First-principles data

a collision-limit estimate on r²SCAN-D4//PBE0-D3(BJ) predicts that the gas-phase reaction TiF3(OH) → TiF3 + OH (remark: not checked against measurements) has a common logarithm of an upper bound on the high-pressure-limit rate constant in s⁻¹ at 200 °C of -33.9, a common logarithm of an upper bound on the high-pressure-limit rate constant in s⁻¹ at 300 °C of -25.0 and a common logarithm of an upper bound on the high-pressure-limit rate constant in s⁻¹ at 400 °C of -18.8. DD-PBE0 on HSE06 geometries gives Ga on Zn's site next to a vacancy of In in InGaZnO4 (space group P2/m) (Ga and Zn ordered in rows, charge -1, spin 1/2, on the In site with 6 O at a mean 2.19 Å, about Cs symmetry, nucleus: In with 6 O at 2.15 to 2.21 Å, 3.83 Å from the atom with the most spin) a CQ(¹¹⁵In) of 148 MHz and a net spin within the atom's Voronoi cell of 0.000 electrons. r2SCAN gives an O atom (bonded to 2 In and 2 Zn; 2.88 Å from the defect) at an O vacancy holding one H (charge +1; as H on metal; the missing O was bonded to 2 In and 1 Zn; nearest metals Zn at 1.8 Å, In at 2.1 Å, Zn at 2.7 Å, In at 2.7 Å and Zn at 2.9 Å) in In-Zn-O in the amorphous phase (In:Zn at. ratio 1:3) (remark: not checked against measurements; a learned potential made the glass; includes a lasting rearrangement of the glass; without the cell's charged background, about 0.2 eV higher per unit of positive charge; with the core hole its sign may differ) an initial-state chemical shift of the O 1s binding energy from its mean in the defect-free film of 0.04 eV and a change in the atom's initial-state O 1s binding energy on introducing the defect of 0.15 eV. ωB97M-V/SMD//B3LYP-D4 predicts that the aqueous cleavage of the Ge-H bond of Ge(GeH3)3-H (a cluster model of germanium) by HF2⁻ (3 further explicit waters, etchant at 1 mol/L, direct path with no adduct) (remark: this method missed its lab check) has a complexation free energy at 25 °C (reactant complex minus separated reactants) of 28.3 kJ mol⁻¹, a ΔG‡ vs. separated reactants (Ge–F formation, Ge–H cleavage, H transfer, 25 °C) of 135.1 kJ mol⁻¹ and a product-complex free energy at 25 °C, referenced to the free reactants of 23.0 kJ mol⁻¹. r²SCAN+rVV10 gives a P4mm PbZr₀.₅Ti₀.₅O₃(001) ferroelectric capacitor with NiO₂-terminated LaNiO₃(001) top and bottom electrodes in short circuit (17 cation planes thick, ending in PbO, ordered alloy, cubic perovskite LaNiO3 strained to fit the film, abrupt single-domain model) (remark: not checked against measurements; the electrode is strained by up to 5.1%; sensitive to spin; carriers spilled into the film in r2SCAN+rVV10, so barriers and fields reflect a pinned band edge, not the interface) an Ez in the film (+z along the out-of-plane polarization) of -4.3 MV/cm. r²SCAN+rVV10 predicts that a theta-Al₂O₃ (100) slab model (space group C2/m, 6 cation layers, no substrate) (1 H₂O adsorbed per side per 33 Å², (2×1) surface unit cell, indices of the 11.8 × 2.9 × 5.6 Å bulk cell) (remark: not checked against measurements) has a mean nearest-neighbor cation–anion distance in cation layer 1 from the surface (two-face average) of 1.851 Å, a mean nearest-neighbor cation–anion distance in cation layer 2 from the surface (two-face average) of 1.849 Å and a mean nearest-neighbor cation–anion distance in cation layer 3 from the surface (two-face average) of 1.851 Å. HSE06 on r²SCAN+rVV10 geometries predicts that an m-HfO₂ (100) slab in vacuum (P21/c, 6 cation layers) (27 Å² surface cell, 3 H₂O added to each of the top and bottom faces) (remark: the same calculation in r2SCAN+rVV10 missed its lab check) has a surface energy σ (mean of both faces, relative to the crystal and free H2O at 0 K) of -0.23 J/m² and an integral adsorption energy per H₂O, starting from the uncovered film (negative for exothermic uptake) of -1.164 eV. HISS gives a Ge dangling bond back-bonded to three Ge atoms near the GeO₂/Ge(001) interface (depth in Ge = 1.5 Å, relative to interface 2) (remark: one site in one model; the same calculation in HSE06 failed its lab check on Si and SiC) an effective correlation energy U_eff at charge state 0 of 0.70 eV. HSE06 gives NH2 on S's site in free-standing monolayer 2H-WS2 a most positive stable charge state of 1 e and a stable charge state, min. of -1 e. PBEsol predicts that wurtzite GaN with 16.7% Ca and 8.33% Nb on the cation sublattice (unstressed, disorder represented by a single Ga₃₆Ca₈Nb₄N₄₈ quasirandom cell) (remark: not checked against measurements) has a kt2 (electromechanical coupling) of 3.8 %. rev-vdW-DF2 predicts that a single P adatom on monolayer MoS2 (remark: not checked against measurements) has an adsorption energy referenced to the isolated gas-phase atom (negative if bound) of -0.927 eV. r²SCAN + transition-state theory with r²SCAN vibrations gives Al₄Ca (space group I4/mmm, #139) (0.2 atomic percent excess aluminum) (remark: this method missed its lab check on diffusion in compounds; a lower path may exist) an Ea(Al, ⊥ c, 300 °C) for net transport, non-tracer of 1.01 eV, a common logarithm of the basal-plane net-transport diffusivity (not the tracer value) of aluminum in cm²/s at 100 °C of -16.5, a common logarithm of the basal-plane net-transport diffusivity (not the tracer value) of aluminum in cm²/s at 300 °C of -11.9, a common logarithm of the basal-plane net-transport diffusivity (not the tracer value) of aluminum in cm²/s at 400 °C of -10.5, a D0 of Al for net transport (not tracer), ⟂ c of 0.001 cm²/s and a basal-plane activation volume ΔV* of the net-transport diffusion coefficient of Al (not the tracer coefficient) of 0.05 atomic volumes. HSE06 predicts that a carbon vacancy next to silicon-site arsenic in 4H-carborundum (4H polytype, charge +2, spin 1/2, on the hexagonal site of C and the hexagonal site of Si, about C3v symmetry, nucleus: C with 4 Si at 1.88 to 1.89 Å, 4.78 Å from the atom with the most spin, mean of 3 alike) has a ¹³C hyperfine A-tensor eigenvalue closest to zero of 4.88 MHz, a ¹³C hyperfine principal value A2 (intermediate in magnitude) of 4.89 MHz, an A(¹³C) principal value (largest in magnitude) of 8.20 MHz and a core-polarization correction to the ¹³C Fermi-contact hyperfine coupling of -1.02 MHz. PBE0-D3(BJ)//ωB97X-D3(BJ) gives the gas-phase dissociative ionization e⁻ + CNMe → CN + CH3⁺ + 2 e⁻ (parent molecule: methyl isocyanide) a reaction threshold energy from thermochemistry at 0 K of 14.36 eV. PBE0-D3(BJ) predicts that gaseous [AlH2(SMe)]2 has a dipole moment μ of 0.01 D, a highest occupied molecular orbital (HOMO) energy of -7.75 eV, a calculated H-L gap of 7.02 eV, a ZPVE of 283.9 kJ mol⁻¹, a S⦵(298 K) of 429 J/(mol K) and a strongest infrared absorption peak, harmonic wavenumber of 696 cm^-1. PBEsol gives Co at the Σ5 (001) twist grain boundary in fcc Rh (one solute atom per 0.72 nm²) (remark: the same calculation in r2SCAN missed its lab check) a segregation energy at the most stable site, relative to a substitutional site in bulk Rh (negative = favorable segregation) of -0.14 eV.